DFT results

InGaZnO4 in a low-density amorphous state at 5.53 g/cm³, O atom (of a hydroxyl; neighbours Ga at 2.12 Å (which has 5 O), In at 2.23 Å (6 O), In at 2.27 Å (5 O); H at 0.964 Å; 0.96 Å from the defect) at interstitial H (charge +1; as a hydroxyl; nearest metals In at 2.6 Å, Ga at 2.6 Å, In at 3.0 Å, Ga at 3.0 Å and Zn at 3.5 Å)
functional: LAK on r2SCAN geometries
remark: such values missed their lab check; a learned potential made the glass; includes a lasting rearrangement of the glass
oxygen-17 quadrupolar coupling C_Q: -7.11 MHz
η (EFG): 0.30